Within r2SCAN+rVV10, a single Mo adatom on Cu(111) with a quarter monolayer of N (remark: this method missed its lab check on metal adatoms; the added element's arrangement is assumed; one such structure, met by chance) is found to have an adsorption energy from the free atom, once it has entered or rearranged the surface of -8.591 eV.
A vacancy of O next to a vacancy of O in α-Al2O3 in R-3c (charge -1, spin 1/2, about Ci symmetry, nucleus: Al with 6 O at 1.84 to 1.98 Å, 5.52 Å from the atom with the most spin, mean of 2 alike) was studied in DD-PBE0 on HSE06 geometries (remark: the isotropic part lacks core polarization), where its isotropic component of the aluminum-27 hyperfine interaction equals 14.7 MHz and its ²⁷Al anisotropic hyperfine constant b (A∥ = a + 2b) equals 0.65 MHz.
An O atom (of a hydroxyl; neighbours Zn at 2.16 Å (which has 4 O), In at 2.25 Å (5 O), Zn at 2.26 Å (5 O); H at 0.974 Å; 0.97 Å from the defect) at interstitial H (charge +1; as a hydroxyl; nearest metals Zn at 2.2 Å, Zn at 2.3 Å, In at 2.7 Å, In at 2.8 Å and Zn at 2.9 Å) in amorphous indium-zinc oxide (1:3 In:Zn) was studied in r2SCAN with half a core hole (remark: such values missed their lab check; a learned potential made the glass), where its shift in the O K-edge absorption threshold with respect to the same atom without the defect equals 1.91 eV and its centre-of-gravity shift of the O K-edge absorption spectrum with respect to the same atom in the defect-free cell equals 1.06 eV.
Within optB88-vdW//r2SCAN+rVV10, the reaction O-H* + Ru(C6H6)(chd) → O-Ru(C6H6)(chd·H)* (Ru(C6H6)(chd) = (benzene)(1,3-cyclohexadiene)ruthenium) at a full inhibitor layer of acetic acid (bound by AcOH + OH* → C2H3O2* + H2O; 3.4 per nm²), less one molecule per cell, on a-SiO2 slab with 4.1 surface OH per nm² (cell footprint 1.45 nm²) (remark: not checked against measurements; a spectator ligand has slipped on or left its metal; one patch of a glass that a learned potential made; the slab has a lower form) is found to have a ΔE, separated reactants → adsorbed products of -0.12 eV.
Within ωB97M-V//ωB97X-D3(BJ), the reaction RhCl(PF3)2⁺(g) → Rh(PF3)2⁺(g) + Cl(g) (remark: not checked against measurements) is found to have an E_diss at 0 K of 2.27 eV.
gaseous As(NH2)2 (name: diamidoarsenic) was studied in binary-encounter-Bethe (BEB) theory on Hartree-Fock orbitals with an ωB97M-V threshold (remark: not checked against measurements), where its total electron-impact ionization cross section at 8 eV equals 0.196 Å², its total electron-impact ionization cross section at 10 eV equals 0.578 Å², its total electron-impact ionization cross section at 12 eV equals 1.11 Å², its total electron-impact ionization cross section at 15 eV equals 2.19 Å², its total electron-impact ionization cross section at 20 eV equals 4.03 Å² and its total electron-impact ionization cross section at 30 eV equals 6.68 Å².
Within r2SCAN+rVV10, a ferroelectric Pca2_1 HfO2(001) film sandwiched between O-terminated RuO2(100) electrodes under short-circuit conditions (8 cation planes thick, rutile RuO2 strained to fit the film, abrupt single-domain model, polarization counted from cubic fluorite) (remark: this method missed its lab check; an electrode reconstructed; sensitive to spin; includes any change in the interface's bonding) is found to have a Δφ_Bn on switching P from pointing toward the electrode to pointing away from it of 1.71 eV, a Φ_n(P away from electrode) − Φ_n(P toward electrode), scaled to a thick film of 2.73 eV and an effective screening length λ of 0.221 Å.
the loss of one H atom from adsorbed AlH2I to the Al/Rh-terminated RhAl(110) surface, leaving AlHI* and H* was studied in harmonic transition-state theory on rev-vdW-DF2 (remark: this method missed its lab check on barriers; a bond is so stretched that an adsorbate may be little more than its pieces), where its log₁₀ of the forward rate constant k_f (s⁻¹) at 200 °C equals 12.9, its log₁₀ of the forward rate constant k_f (s⁻¹) at 300 °C equals 13.0, its log₁₀ of the forward rate constant k_f (s⁻¹) at 400 °C equals 13.0 and its log10 of the reverse reaction rate per site in s⁻¹ at unit coverages and 300 °C equals 11.8.
A free-standing 1.24 nm diameter [111] nanowire of Ta in Im-3m (19 atoms per repeat) was studied in DFT-r2SCAN, where its broken-bond fraction of the ideal bulk-truncated structure (bulk bonds ≤ 3.44 Å) equals 23 % and its share of atoms with fewer nearest neighbours than in the bulk (ideal cut) equals 63 %.
Within RPBE on rescaled r2SCAN geometries, a neutral W vacancy defect in hexagonal WC in P-6m2 (with pure tungsten as the reservoir for the removed atom) (remark: not checked against measurements) is found to have a defect formation enthalpy ΔH_f of 6.0 eV.
Within DFT-r2SCAN, RhSi in P21/c (r2SCAN structure, axes a < b < c) is found to have a v_F (Fermi-surface average) of 3.90 ×10⁵ m/s.
Within DFT (LDA), polar orthorhombic (Pca21) Hf0.5Zr0.5O2 with Ca on 3.12% of the cation sites and compensating vacancies on 1.56% of the O sites ((001) film with ε_xx = ε_yy = -3% in the film plane, one Zr16Hf15CaO63 SQS supercell, homogeneous reversal, former spacer layers carrying the polarization afterwards and former polar layers acting as spacers) (remark: not checked against measurements) is found to have a transition-state energy for polarization switching, relative to the initial polar state of 53.5 meV per formula unit, an end-point energy difference of the switching path (final minus initial) at fixed dopant arrangement of 27.6 meV per formula unit and a P_s = ΔP/2 along the c axis of 58.9 μC/cm2.
Within rev-vdW-DF2//r2SCAN+rVV10, the reaction GeH4(g) → GeH3* + H* (dissociative adsorption; GeH3 goes to the Sn atom and H to the Ge atom) at the two atoms of one dimer (bare Ge and bare Sn) on bare Ge(001)-2×1 surface (cell cross-section 2.56 nm² parallel to the surface) (remark: not checked against measurements) is found to have an adsorption energy before reaction, E(adsorbed) − E(separated) of -0.29 eV and a reaction energy at the most stable site found, from separated reactants to product of -1.04 eV.
the gas-phase reaction SiH3(NiPr2) → SiH2 + HNiPr2 was studied in PBE0-D3(BJ), where its absolute wavenumber of the transition state's imaginary normal mode equals 1538 1/cm, its R_TS(Si-H) for bond breaking equals 1.600 Å, its R_TS(Si-N) for bond breaking equals 1.878 Å and its interatomic distance between nitrogen and hydrogen in the transition state, for the bond that forms equals 1.403 Å.
One impact of a neutral 6.8 eV Xe atom on bare Pt(111) (incident at 30° from the normal, on a line that passes 0.85 Å from Pt at the top and 1.93 Å from Pt at the top, slab at 0 K, at the moment of the greatest force on the projectile) was studied in r2SCAN+rVV10 on r2SCAN geometries (remark: not checked against measurements; one trajectory, not a mean), where its potential energy relative to the slab at rest and the projectile at infinity equals 3.53 eV.
The reaction Ru(dmpd)2 → C14H21Ru* + H* (by C-H scission; Ru(dmpd)2 = bis(2,4-dimethylpentadienyl)ruthenium) on clean (110) surface of tungsten (cell footprint 1.13 nm²) was studied in RPBE//r2SCAN+rVV10 (remark: not checked against measurements), where its reaction energy to the adsorbed products relative to the separated reactants (annealed surface) equals -1.73 eV.
Ti_Hf near the a-HfO2/a-SiO2 interface (site in the amorphous HfO2 film, 0.4 Å off interface 2, CN = 7 (O)) was studied in DFT-r2SCAN (remark: one site in one model; includes a wider rearrangement of the stack; not converged with the cell's size; the same calculation in HSE06 missed its lab check), where its effective correlation energy U_eff at charge state -2 equals -0.18 eV and its effective correlation energy U_eff at charge state -3 equals 0.70 eV.
Within DFT-PBEsol, O atoms dispersed at random in the lattice interstices of orthorhombic TiSi2 in Cmcm (6.1 defects per 100 lattice sites) is found to have a minimum O–O nearest-neighbor distance of 2.39 Å, a d_min(O–Ti) of 2.00 Å, a d_min(O–Si) of 1.66 Å, a minimum Ti–Ti nearest-neighbor distance of 3.23 Å, a d_min(Ti–Si) of 2.36 Å and a minimum Si–Si nearest-neighbor distance of 2.37 Å.
N on O's site in monoclinic ZrO2 in P21/c (charge 0, spin 1/2, on the O site with 3 Zr at a mean 2.09 Å, about C1 symmetry, nucleus: O with 4 Zr at 2.16 to 2.27 Å, 2.99 Å from the atom with the most spin, mean of 2 alike) was studied in DFT-HSE06 (remark: this charge is never the stable one), where its ¹⁷O isotropic hyperfine coupling constant equals -4.42 MHz, its b(¹⁷O) in A∥ = a + 2b equals -2.25 MHz, its ¹⁷O nuclear quadrupole coupling e²Qq/h equals -0.75 MHz, its asymmetry parameter of the electric-field-gradient (EFG) tensor equals 0.59, its integrated spin magnetization in the atom's Voronoi volume equals 0.013 electrons and its atomic s spin population ρ_s (PAW sphere) equals 0.001 electrons.
the gas-phase dissociative ionization e⁻ + Si(OMe)3(OiPr) → Si(OMe)3⁺ + OiPr + 2 e⁻ was studied in B2GP-PLYP-D3(BJ)//ωB97X-D3(BJ) (remark: not checked against measurements), where its thermodynamic energy threshold E_thr at 0 K equals 11.40 eV.
Within HSE06 on r2SCAN geometries, a Ga atom (bonded to 4 O at 1.84 to 1.92 Å) in amorphous In-Ga-Zn oxide (In:Ga:Zn = 2:3:1) (defect-free, quenched sample 1) (remark: such values missed their lab check; a learned potential made the glass) is found to have a C_Q(⁷¹Ga) of -12.4 MHz.
Within HSE06 ΔSCF, a Si atom (bonded to 4 O at 1.61 to 1.63 Å; 3.7 Å into the amorphous SiO2 from the interface) in a stack of SiO2 on (1-100)-oriented GaN (remark: atoms' shifts narrowly missed their lab check; one small model of the interface; the frozen core made Si's shifts 12% too large in test molecules) is found to have a ΔE_B(Si 2p) referenced to the average line position inside the a-SiO2 layer of 0.19 eV.
BaTiO3 perovskite with 2 La on Ba sites and 1 barium vacancy per 8 f.u. (most favorable arrangement found, cell and ions relaxed, space group Cm (No. 8), referred to pseudo-cubic axes a ≤ b ≤ c) was studied in r2SCAN+rVV10 (remark: this method missed its lab check; functionals disagree on how polar it is; the cell is polar, so this may be a frozen ferroelectric's response), where its wavenumber of the soft transverse optical phonon polarised along a equals 75 1/cm, its frequency of the soft mode polarized along b equals 126 1/cm, its soft TO mode frequency for E ∥ c equals 126 1/cm, its soft-mode share of the a-axis lattice permittivity equals 0.32, its fraction of the b-axis ionic permittivity due to the soft mode equals 0.12 and its fractional soft-mode contribution to ε_ion along c equals 0.12.
Within r2SCAN+rVV10, a lone Cu ad-atom directly on RuO2(110), with no layer in between (non-reacted adsorption configuration) (remark: this method missed its lab check; the slab's magnetism may be an artefact) is found to have a binding energy relative to the free atom (positive = bound) of 2.46 eV.
Within r2SCAN-D4/SMD//B3LYP-D4, Si–O bond cleavage in Si(OSiH3)2F-OSiH3 (a cluster model of SiO2) by H3PO4 in aqueous solution (3 additional explicit H₂O, etchant at 1 mol L⁻¹, associative reaction path) (remark: this method missed its lab check) is found to have a ΔG of the reactant complex vs. separated reactants (25 °C) of 27.8 kJ mol⁻¹, a Gibbs energy of activation Δ‡G for TS1 measured from the isolated reactants (formation of the Si-O bond, 25 °C) of 49.6 kJ mol⁻¹, a Gibbs energy change from the separated reactants to the first intermediate (adduct) at 25 °C of 37.4 kJ mol⁻¹, a relative Gibbs energy of the adduct INT2 (25 °C, separated reactants as zero) of 53.9 kJ mol⁻¹ and a free energy of the product complex with respect to the isolated reactants at 25 °C of 30.8 kJ mol⁻¹.
Within rev-vdW-DF2, CH3C(O)CHC(CH2)O adsorbed at the (011) face of PtSi with Si termination (axis convention b < a < c) is found to have a q_Bader(ads) of -1.69 e, an adsorption-induced work function change at a coverage of one adsorbate per 1.58 nm² of -0.54 eV and a harmonic ν_max of the adsorbate of 3086 1/cm.
Within transition-state theory on optB88-vdW//r2SCAN+rVV10, the reaction Hf(OiPr)4 → Hf(OiPr)3* + OiPr* (Hf(OiPr)4 = tetraisopropoxohafnium) at a full inhibitor layer of butanethiol (bound by BuSH → C4H9S* + ½ H2; 5.7 per nm²) on bare Ru(0001) (1.57 nm² cell, gas at 10 Pa) (remark: not checked against measurements; a surface atom is drawn up, over an unknown barrier; from a constrained structure, not a true saddle; its electronic state is in doubt; the final products' energy is unknown; with estimated vibrations) is found to have a base-10 logarithm of the per-site net rate in s⁻¹ at 150 °C, assuming no competing reactions of -87.4, a base-10 logarithm of the per-site net rate in s⁻¹ at 250 °C, assuming no competing reactions of -71.7 and a base-10 logarithm of the per-site net rate in s⁻¹ at 350 °C, assuming no competing reactions of -61.1.
Within DFT-r2SCAN, an In atom (bonded to 6 O; 3.77 Å from the defect) at interstitial H (charge -1; as H on metal; nearest metals Zn at 1.6 Å, Ga at 1.8 Å, In at 3.1 Å, Ga at 3.2 Å and Ga at 3.2 Å) in amorphous oxide with a metal composition of In:Ga:Zn = 1:2:1 (remark: not checked against measurements; a learned potential made the glass; usually not the lowest form at this charge; without the cell's charged background, about 0.2 eV higher per unit of positive charge; with the core hole its sign may differ) is found to have an initial-state In 1s core-level binding energy shift relative to the In average in the defect-free film of -0.53 eV and an initial-state chemical shift of the In 1s XPS binding energy from the same atom's defect-free value of 0.21 eV.
The close-packed B-type step (triangular microfacet) on the (111) surface of cubic Ag in Fm-3m (one atomic layer in height, derived from (775) without reconstruction, steps separated by terraces of width 15.7 Å) was studied in r2SCAN+rVV10 on rescaled PBEsol geometries (remark: this method missed its lab check), where its E_step per period along the step equals 256 meV and its step line energy equals 88.4 meV/Å.
Within RPBE at r2SCAN's lattice, Zr on Hf's site next to interstitial H in monoclinic HfO2 in P21/c (charge -1, C1 symmetry, local vibrational mode: the 3rd highest of 3) is found to have a harmonic vibrational frequency of 956 1/cm.
Within HISS, Be substituting for In in bixbyite In2O3 in Ia-3 (In site surrounded by 6 O atoms averaging 2.19 Å away, m_tot(q = 0) = 1 μB, m_tot(q = -1) = 0 μB) (remark: the same atoms are lower as another defect; such values missed their lab check) is found to have a vertical photoluminescence energy for electron capture at charge 0 of 0.58 eV and a vertical absorption energy for exciting an electron from the defect at charge -1 to the conduction band of 3.11 eV.
the gas-phase ion-pair formation e⁻ + WOCl4(C2H4) → WOCl3(C2H4)⁺ + Cl⁻ + e⁻ was studied in ωB97M-V//ωB97X-D3(BJ) (remark: not checked against measurements), where its thermodynamic energy threshold E_thr at 0 K equals 7.05 eV.